Calculated properties

## MoOCl4 + CH3CH2OH → MoO(CH3CH2O)Cl3 + HCl (gas-phase protonolysis)
ωB97M-V//ωB97X-D3(BJ) results
Eckart-barrier tunneling enhancement factor at the highest saddle point at 100 °C: 1
Eckart-barrier tunneling enhancement factor at the highest saddle point at 200 °C: 1
Eckart-barrier tunneling enhancement factor at the highest saddle point at 300 °C: 1
Eckart-barrier tunneling enhancement factor at the highest saddle point at 400 °C: 1

## amorphous Al2O3 with a surface OH density of 7.2 nm⁻², surface O atom (bonded to 2 Al; 4.9 Å below the adsorbate-free surface's top heavy atom) beside reacted Zr(NEtMe)4 (turned into C12H33N4Zr (with H from the slab, on O)), coverage 0.45 per nm²
PBEsol ΔSCF on r2SCAN+rVV10 geometries results
remark: its lab check passed, but had no case like this; one small patch, and a learned potential made the glass; the surface is metastable, as it has a lower form; other products may be lower
BE(O 1s) relative to E_vac of the surface prior to adsorption (single-line experimental calibration): 534.65 eV
O 1s binding energy shift relative to the substrate peak: -1.39 eV

## the aqueous cleavage of the Hf-O bond of Hf(OSiH3)2(OH)-OSiH3 (a cluster model of a silicate of Hf) by H3PO4, 3 further explicit waters, etchant at 1 mol/L, a path on which the metal first binds the new group
ωB97M-V/SMD//B3LYP-D4 results
remark: this method missed its lab check; the metal has fewer neighbors than in many solids, so may react far more easily than its film; the metal may hold too few waters; ωB97M-V's barriers on metals are below measured ones; forms with a further bridge, which can be much lower, were left out
gas-phase electronic contribution to ΔG‡ at 25 °C: 65.3 kJ/mol
continuum solvation contribution to the Gibbs energy of activation at 25 °C: -14.9 kJ/mol
zero-point component ΔE_ZPE of the Gibbs activation energy at 25 °C: 3.8 kJ/mol
thermal enthalpy contribution to the Gibbs free energy of activation at 25 °C: -3.7 kJ/mol
entropy term (-TΔS) of the free energy barrier at 25 °C: 6.5 kJ/mol

## amorphous Ga-Zn-O with Ga:Zn = 2:1, O atom (bonded to 1 Ga and 2 Zn; 2.81 Å from the defect) at interstitial H (charge -1; as H on metal; nearest metals Ga at 1.6 Å, Zn at 1.8 Å, Zn at 3.0 Å, Ga at 3.4 Å and Ga at 3.4 Å)
r2SCAN results
remark: not checked against measurements; a learned potential made the glass; usually not the lowest form at this charge; without the cell's charged background, about 0.2 eV higher per unit of positive charge; with the core hole its sign may differ
ΔE_B(O 1s, initial state) with respect to the pristine-film O average: -0.57 eV
O 1s binding energy shift in the initial-state approximation, relative to the same atom without the defect: -0.22 eV

## a free-standing (100) film of 6 cation layers cut from cubic (fluorite, Fm-3m) CeO2, with 1 × (3 O replaced by 2 N) on each face per 29 Å² cell
r2SCAN+rVV10 results
remark: not checked against measurements; the k-mesh can miss a band edge
mean electron affinity χ of the two faces, referenced to the bulk conduction band minimum: 3.41 eV

## reaction Sc(acac)3* + H* → Sc(acac)2* + Hacac* on Sc/Si-terminated ScSi(010) (axes c < a < b), Hacac: acetylacetone (enol), acac: acetylacetonate
optB88-vdW//rev-vdW-DF2 results
remark: the same calculation in rev-vdW-DF2 missed its lab check
activation energy E_a (reference: reactants adsorbed separately): 2.78 eV

## β-Ga2O3, clean (010) surface, ordered monolayer of the amine C12H27N (R-NH2 → RNH2*, R = dodecyl)
BEEF-vdW on rev-vdW-DF2 geometries results
remark: this kind of calculation missed its lab check; at one density or more, includes a rearrangement of the surface
surface coverage that minimizes the energy per molecule (out of 1.46, 2.91 and 4.37): 1.46 molecules/nm²

## chlorinated monoclinic HfO2(-111), with 2.3 terminal Cl and 6.9 bridging Cl per nm², O atom (bonded to C, and to Hf of the surface) of intact adsorbed HCOOH, coverage 0.76 per nm²
r2SCAN ΔSCF on r2SCAN+rVV10 geometries results
remark: not checked against measurements
O 1s core-level shift (CLS) from the line of O bound to C in gas-phase HCOOH: 0.08 eV
O 1s BE shift, initial-state part (reference: O bonded to C in gas-phase HCOOH): 2.03 eV
final-state contribution to the O 1s core-level shift relative to O bonded to C in gas-phase HCOOH: -1.95 eV